Calculated properties

aluminum nitride AlN, Hᵢ–Li_Al pair, charge +1, spin 1, about Cs symmetry, nucleus: N with 3 Al at 1.90 to 1.94 Å and 1 Li at 2.03 Å, with the most spin, mean of 2 alike / r²SCAN on HSE06 geometries (remark: the ground state is unsure; in a test radical the isotropic part was over 25% off the all-electron value) / isotropic hyperfine parameter A_iso of ¹⁴N 19.6 MHz / ¹⁴N anisotropic hyperfine constant b (A∥ = a + 2b) 16.5 MHz